Calculated properties

- orthorhombic Cu3Pd3Mg2 (Pmmm, no. 47): hybrid DFT (HSE06) average DOS within approximately ±0.4 eV of the Fermi level 0.184 states/eV per atom
- (111)-oriented cubic Pt3Rh surface (Pm-3m, no. 221), 4.5 Å slab: DFT-PBEsol work function 5.67 eV
- orthorhombic CuYO3 (Pbcm, no. 57), point defect Hg_Cu, sublattice concentration 1/8: hybrid DFT (HSE06) lattice parameter a 3.752 Å, unit cell dimension b 12.32 Å, unit-cell parameter c 5.308 Å, mean dopant–neighbour distance over the 4 closest atoms 2.078 Å, per-atom volume change ΔV/V0 1.968 %
- orthorhombic ReMoW2S8 (Imm2, no. 44): rVV10 (remark: doubtful: the average over energy may be far from the value at the Fermi level itself, and can even change the other way) average DOS within approximately ±0.4 eV of the Fermi level 0.263 states/eV per atom
- tetragonal Al7Cu2Co5 (P4/mmm, no. 123): hybrid DFT (HSE06) incompressibility 172 GPa
- (100)-oriented tetragonal CoCeSb2 surface (P4/nmm, no. 129), 4.3 Å slab: PET-OMat-S (machine-learned potential) surface energy 0.62 J/m^2
- cubic GaAl3Cu4Ir4Zr4 (P-43m, no. 215): MACE-MPA-0 (machine-learned potential) highest Γ-point phonon frequency of the simulation cell 275.0 1/cm, mixing energy relative to ZrIrCuAl and ZrIrCuGa in the F-43m structure -2.107 meV/atom
- tetragonal magnesium acetylide (P42/mnm, no. 136), point defect Sn_Mg, sublattice concentration 1/8: hybrid DFT (HSE06) computed largest energy gap near the Fermi level 1.802 eV, computed occupied-unoccupied gap 1.410 eV
- trigonal SnCuCa (P31m, no. 157): DFT-PBEsol average DOS within approximately ±0.4 eV of the Fermi level 0.458 states/eV per atom
- (100)-oriented tetragonal AlPd7Ge2 surface (I4/mmm, no. 139), 4.0 Å slab: DFT (r2SCAN) surface energy 1.40 J/m^2
- (110)-oriented tetragonal In4Ag surface (I4/mmm, no. 139), 9.3 Å slab: DFT (LDA) (remark: doubtful: it includes the strain energy of another functional's geometry) surface energy 0.60 J/m^2
- monoclinic InLa2SrN (P2/m, no. 10): DFT-PBEsol average DOS within approximately ±0.4 eV of the Fermi level 0.627 states/eV per atom
- Sr2CoCuP2 (P-6m2), (11-20) surface, 3.9 Å film: DFT (r2SCAN) maximum atom-resolved spin moment 1.708 μB
- Pb2TiSnO6 (P4/mmm): DFT-PBEsol cell volume per atom 12.8 Å^3/atom
- tetragonal ordered Ba0.5Sr0.25Ca0.25 (P4mm, no. 99): DFT (r2SCAN) lattice parameter a 4.971 Å, unit-cell parameter c 9.248 Å, density 2.924 g cm⁻³, mean nearest-neighbour distance 4.146 Å, smallest interatomic separation 4.086 Å
- hexagonal Zn6Zr2Sc (P6/mmm, no. 191): hybrid DFT (HSE06) (remark: doubtful: it includes the strain energy of another functional's geometry) heat of formation -0.32 eV atom⁻¹
- monoclinic ordered In0.5Al0.5Se (Cc, no. 9), point defect Bi_Se (site 2 of 2), sublattice concentration 1/16: hybrid DFT (HSE06) (remark: doubtful: it includes the strain energy of another functional's geometry) ΔE_sub 2.71 eV
- rhombohedral MoNb3S7Se (R3m, no. 160), neutral point defect V_S (site 7 of 7), supercell of 36 atoms: r²SCAN+rVV10 average DOS within approximately ±0.4 eV of the Fermi level 0.486 states/eV per atom
- TiAl3-type Pd3In (I4/mmm), Pt substituting for In, 1 in 8: DFT (r2SCAN) average DOS within approximately ±0.4 eV of the Fermi level 0.696 states/eV per atom
- Al4Ni2RhIr, (11-20) film, ~8 Å thick ({110} of the parent cubic lattice), outermost Al replaced by Co: DFT (r2SCAN) net magnetization 0.59 Bohr magnetons per atom
- (100)-oriented monoclinic Hf3C2O surface (C2/m, no. 12), 14.6 Å slab: DFT-PBEsol average DOS within approximately ±0.2 eV of the Fermi level 0.373 states/eV per atom
- LaNi4In6 (I-42m), (001) surface, 9.5 Å film: DFT (r2SCAN) work function 4.37 eV
- trigonal HgLiKF6 (P312, no. 149), neutral point defect K_i, relative to the pure elements, supercell of 27 atoms: r²SCAN+SOC defect formation enthalpy ΔHf -5.60 eV
- cubic InPd4Sr (F-43m, no. 216), point defect Cu_Pd, sublattice concentration 1/16: DFT (r2SCAN) lattice parameter a 7.660 Å, mean dopant–neighbour distance over the 6 closest atoms 2.594 Å, per-atom volume change ΔV/V0 -0.565 %
- (100)-oriented tetragonal CrMn2CGe surface (I4/mcm, no. 140), 5.2 Å slab: PBEsol+DMFT maximum dynamically screened moment of a d shell in the paramagnetic state 2.775 μB, largest equal-time local magnetic moment of any d shell 3.101 μB
- monoclinic MoTiSe4 (C2/m, no. 12): rVV10 heat of formation -0.71 eV atom⁻¹
- tetragonal PdCo6 (I4/mmm, no. 139): N12 (remark: doubtful: it includes the strain energy of another functional's geometry) heat of formation 0.06 eV atom⁻¹
- trigonal ordered Al0.5Ga0.5N (P3m1, no. 156), neutral point defect V_N (next to 1 Al and 3 Ga), supercell of 32 atoms: HSE06+D3(BJ) (remark: doubtful) total magnetization of the cell 0.500 μB, maximum atom-resolved spin moment 0.077 μB
- (110)-oriented cubic RuTi3 surface (Fm-3m, no. 225), 11.0 Å slab: DFT-PBEsol work function 4.26 eV
- trigonal W3NbSe6Te2 (P3m1, no. 156), neutral point defect W_Te (site 2 of 2), relative to the pure elements, supercell of 36 atoms: DFT (LDA) (remark: doubtful: it includes the strain energy of another functional's geometry) defect formation enthalpy ΔHf 4.21 eV
- TiGeO4, (100) film, about 9 Å thick (on the ordered crystal's own axes): hybrid DFT (HSE06) VBM depth below vacuum 8.04 eV
- tetragonal InRh2VNb (I4mm, no. 107): hybrid DFT (HSE06) (remark: doubtful: the average over energy may be far from the value at the Fermi level itself, and can even change the other way) average DOS within approximately ±0.4 eV of the Fermi level 0.448 states/eV per atom